First-principles data

V2(SO4)3 (space group C2/c) by r²SCAN+U => mean Bader atomic volume of vanadium 8.2 Å^3, mean Bader atomic volume of sulfur 3.5 Å^3, mean Bader atomic volume of oxygen 14.3 Å^3